Calculated properties

We ran Stillinger-Weber (force field) on the (11-20) surface of Zn2SSe (space group P3m1) (9.9 Å film) and found that its surface energy is 1.0 J/m2.

We ran revPBE on a (001)-oriented NiO surface (space group Fm-3m) (12.6 Å thick) (remark: not the ground state; doubtful: it includes the strain energy of another functional's geometry) and found that its surface energy is 0.5 J/m2.

When AlSb (space group I-4m2) is calculated with DFT (PBE), the lattice constant a is 4.409 Å, the lattice constant c is 6.227 Å, the density is 4.081 g/cm³, the mean distance to the nearest neighbour is 2.699 Å and the mean distance from Al to its 4 nearest neighbours is 2.699 Å. Experimentally, AlSb (cubic, F-43m) has a density of 4.26 g/cm³ (298 K).

When TaSiC2 (space group P63mc) is calculated with DFT (PBEsol), the bulk modulus is 208 GPa.

We ran HSE06 hybrid DFT on a freestanding sheet of α-HgI2 (space group P4_2/nmc) (3 monolayers) and found that its ionization potential is 6.5 eV.

We ran DFT (PBEsol) on A15 Mo3Si (space group Pm-3n) and found that its density of states within about 0.4 eV of the Fermi level is 0.504 states/eV per atom.

When Ag3CuHf2Sc2 (space group I4mm) is calculated with DFT (PBEsol), the formation energy is -0.1 eV/atom.

When the neutral point defect C_Mo (site 1 of 2) in C3MoSi2 (space group P3m1) (48-atom host supercell, chemical potentials taken from the elemental phases) is calculated with r2SCAN meta-GGA, the formation energy is 2.4 eV.

When InBP2 (space group R3m) is calculated with DFT (PBEsol), the formation energy is 0.1 eV/atom.

We ran BLYP on a (001)-oriented rock-salt CTi surface (space group Fm-3m) (8.6 Å thick) and found that its density of states within about 0.2 eV of the Fermi level is 0.161 states/eV per atom.

When the (10-10) surface of Sc2YN3 (space group P-3m1) (8.5 Å film) is calculated with DFT (PBEsol), the density of states within about 0.2 eV of the Fermi level is 0.356 states/eV per atom.

When AlAsGaN (space group R3m) is calculated with DFT (PBE), the volume is 17 Å³/atom.

We ran DFT (PBEsol) on the neutral point defect Vac_S (site 3 of 6) in Cd5HgS6 (space group Pm) (24-atom host supercell) and found that its mean outward shift of the defect site's first shell of neighbours is -0.247 Å and its largest shift of a host atom is 0.718 Å.

When the point defect Bi_Zn in Ge2MgO6Zn (space group R3) (substituted fraction x = 1/4) is calculated with optB88-vdW, the calculated widest gap near the Fermi level is 2.333 eV and the calculated gap between filled and empty levels is 0.000 eV.

When the point defect Cl_S (site 2 of 3) in MoS3TeW (space group P3m1) (substituted fraction x = 1/12) is calculated with PET-OMAD-S (machine-learned potential) (remark: doubtful: it includes the strain energy of another functional's geometry), the substitution energy is 0.8 eV.

We ran DFT (PBEsol) on Ge3SnTe4 (space group Cm) and found that its formation energy is -0.1 eV/atom.